First-principles data

Cu2CdGeTeSSe2 in Cm, no. 8; PBEsol+D3 (remark: doubtful: it includes the strain energy of another functional's geometry); ΔE_mix vs. Fmm2 Cu2CdGeS2Se2 and Fmm2 Cu2CdGeTe2Se2 -1.740 meV/atom